First-principles data

crystal; space group; case; method; remark; result; experiment
Ba3Au2In7; R-3m; Ga substituting for Au, 25% Ga; r2SCAN meta-GGA; -; density of states N(E) averaged over approximately E_F ± 0.4 eV 0.428 states/eV per atom; -
rutile tin dioxide; P4_2/mnm; Na(Sn) defect, x_Na = 6.25%; Hartree-Fock; doubtful: the cell isn't fully relaxed; "net magnetic moment of the simulation cell (spin only) 3 Bohr magnetons; maximum atom-resolved spin moment 0.761 Bohr magnetons"; -
monoclinic HfAu5; C2/m; -; r2SCAN meta-GGA; -; "lattice parameter a 9.252 Å; b-axis length 3.954 Å; lattice parameter c 6.178 Å; crystal density 17.85 g/cc; average distance from each atom to its closest neighbor 2.861 Å; conventional unit cell angle β 106.8 °"; -
Ti2NiAl3; -; thin (10-10)-oriented layer, thickness ≈ 9 Å, indices referred to the ordered cell; HSE12; doubtful; electron work function 4.02 eV; -
BaIrPtS4O2; C2; -; SevenNet-0 (machine-learned potential); doubtful: the cell and its end members may not have kept one structure; energy of mixing ΔE_mix (reference states: BaIrPtO6 and BaIrPtS6, both in space group P312) 79.75 meV atom⁻¹; -
triclinic Hf3Zr4CN6; P1; B(N) defect (site 1 of 6), 1/12 substitution; HSE06 hybrid DFT; -; density of states N(E) averaged over approximately E_F ± 0.4 eV 0.238 states/eV per atom; -
rhombohedral MgV2HfO6; R3; -; r2SCAN-L; -; maximum atom-resolved spin moment 1.858 Bohr magnetons; -
tetragonal BaIrNiAs2; I-4m2; (100) slab, 6.0-Å-thick slab; PBEsol+DMFT; -; calculated electronic band gap 0.00 eV; -
zinc-blende lithium chloride; -; Cd(Li) defect, 1/27 substitution; r2SCAN meta-GGA; -; energy of substitution 3.79 eV; -
CsCl-type TiRu; -; (110) slab, 8.6-Å-thick slab; r2SCAN meta-GGA; -; calculated electronic band gap 0.00 eV; bulk TiRu (B2, Pm-3m): band gap 0 eV (a metal, no gap)
tetragonal Sn3HgMg4S6Te2; I4mm; -; r2SCAN meta-GGA; -; cell volume per atom 24.5 Å³/atom; -
tetragonal MgAg2GeSe4; I-4; (100) slab, 14.8-Å-thick slab; TASK; -; ionization potential 6.30 eV; -